Simulation summary

Calculations on gaseous TiEt4 (name: tetraethyltitanium) with B2GP-PLYP-D3(BJ)//ωB97X-D3(BJ) (remark: not checked against measurements) yield a vertical ionization energy of 8.59 eV, an adiabatic ionization energy (the cation is rearranged) of 7.42 eV, a vertical electron affinity of -0.04 eV, an adiabatic electron affinity of 0.50 eV and an anion vertical detachment energy of 0.76 eV.

With HSE06, we obtain for an N vacancy complexed with F near the interface of coherently strained Al0.25Ga0.75N on GaN(0001) (1.6 Å into the Al0.25Ga0.75N from interface 2, the N face, (000-1), of GaN against Al0.25Ga0.75N) (remark: one site in one model) a net spin moment (charge state +2) of 0.00 μB, a length of the F atom's shortest bond, to Al (charge state +2) of 1.875 Å and an intrinsic atomic orbital (IAO) charge of the F atom (charge state +2) of -0.46 e.

Calculations on the decomposition of surface-bound SiH2Cl2 to surface-bound SiH2Cl and Cl on Si-terminated IrSi(011) (b < a < c) bearing an F precoverage of 5.1 per nm² (1.57 nm² surface supercell) with rev-vdW-DF2 (remark: this method missed its lab check on clean surfaces' barriers; only an estimate, as no saddle converged) yield a reverse activation barrier from the separately adsorbed products of 1.10 eV.

With r2SCAN+rVV10, we obtain for the band of the antisymmetric C-H stretch of CH3 bonded to C (2 modes per cell) at the reacting site after the step O-H* + SiMe3(OEt) → O-SiMe2(OEt)* + CH4 on a-SiO2 (4.1 OH/nm²) (1.5 nm² supercell) (remark: such values missed their lab check in r2SCAN+rVV10; one small patch, and a learned potential made the glass; the product may have lower forms) a harmonic wavenumber of the band's lowest mode of 3104 cm-1, a harmonic wavenumber of the band's highest mode of 3118 cm-1, a harmonic wavenumber (as seen by a field normal to the surface) of 3116 cm-1 and a harmonic wavenumber (as seen by a field parallel to the surface) of 3106 cm-1.

With r2SCAN, we obtain for an In atom (with a share of the trapped electrons; neighbours O at 2.12 and 2.16 Å; H at 1.82 Å; nearest metal In at 2.86 Å; 1.44 Å from the defect) at an O vacancy holding one H (charge -1; as H on metal; the missing O was bonded to 3 In; nearest metals In at 1.4 Å, In at 2.2 Å, In at 2.6 Å, In at 3.6 Å and Ga at 3.8 Å) in amorphous multicomponent oxide with In, Ga and Zn cations in a mole ratio of 4:1:1 (remark: not checked against measurements; a learned potential made the glass; metals trap two of the electrons, and in HSE06 such forms are almost never as stable as charge +1; includes a lasting rearrangement of the glass; without the cell's charged background, about 0.2 eV higher per unit of positive charge; with the core hole its sign may differ) an initial-state In 1s binding-energy shift (relative to its element's mean in the defect-free film) of 0.75 eV and an initial-state In 1s binding-energy shift (relative to the same atom without the defect) of 0.85 eV.

With HSE06, we obtain for V_In near the interface of coherently strained In0.5Ga0.5As on InP(001) (interface 1, 6.7 Å into InP, 4×P coordination) (remark: one site in one model; one charge is only metastable; the defect moves or rebonds away from this site; this method missed its lab check; includes rebonding) a vertical level above valence band of In0.5Ga0.5As (charge +2 to +1) of 0.34 eV, a relaxation energy after the vertical transition (charge +2 to +1) of 0.83 eV and a mass-weighted displacement ΔQ between the charge states (+2/+1) of 25.1 amu^½ Å.

Calculations on HfO2:Sc (Pca2₁, 12.5% cation-site substitution, 3.12% of O sites vacant for charge balance) (-2% biaxially strained (001) film, disorder represented by a single Hf28Sc4O62 SQS, concerted polarization flip, polar and spacer layers exchanging roles) with HSE06 on r2SCAN+rVV10 geometries (remark: not checked against measurements) yield a switching barrier of 63.3 meV per formula unit.

Calculations on Zn_3/O-TiN(111) (full O layer on the next N sites) (putative global minimum, unreacted with the surface) with PBEsol (remark: the same calculation in r2SCAN+rVV10 missed its lab check; an idealized termination; the flat form isn't level) yield a binding energy per atom against isolated adatoms (positive if bound) of 0.76 eV, an energy to detach one atom as an isolated adatom of 1.13 eV, an energy per atom relative to the bulk metal of 0.77 eV and a binding energy per atom against free atoms (positive if bound) of 0.82 eV.

With LAK on r2SCAN geometries, we obtain for an O atom (bonded to 1 Ga and 2 Zn at 1.86 to 1.95 Å) in amorphous oxide of Ga and Zn in the atomic ratio 1:5 (defect-free quenched configuration #6) (remark: such values missed their lab check; a learned potential made the glass) a quadrupole coupling C_Q of ¹⁷O of 4.25 MHz.

With harmonic transition-state theory on RPBE//rev-vdW-DF2, we obtain for the reaction Al(CH3)2Cl* → Al(CH3)2* + Cl* on Al/Sc-terminated Al3Sc(111) precovered with 10.3 Sc per nm² (1.16 nm² cell) (remark: the surface itself rearranges; the program warned about an electronic state; an adsorbed state may be short-lived; it may split as it lands; no saddle was found on the path; may be too fast, as any rise to the separated fragments isn't counted) a log10 of the forward rate constant in s⁻¹ (200 °C) of 13.0, a log10 of the forward rate constant in s⁻¹ (300 °C) of 13.1 and a log10 of the forward rate constant in s⁻¹ (400 °C) of 13.1.

With binary-encounter-Bethe (BEB) theory on G0W0 levels//ωB97X-D3(BJ), we obtain for gaseous MgCl(NEt2) (name: chloro(diethylamido)magnesium) (remark: not checked against measurements) a total electron-impact ionization cross section at 8 eV of 0.0128 Å², a total electron-impact ionization cross section at 10 eV of 0.426 Å², a total electron-impact ionization cross section at 12 eV of 1.09 Å², a total electron-impact ionization cross section at 15 eV of 3.50 Å², a total electron-impact ionization cross section at 20 eV of 8.22 Å² and a total electron-impact ionization cross section at 30 eV of 14.8 Å².

With r2SCAN+rVV10, we obtain for GaN(10-10) terminated by one OH per top Ga and one H per top N, after OH→Cl substitution of 4.1 per nm² (surface unit cell of 0.99 nm²) a number of broken back bonds in the cell of 0.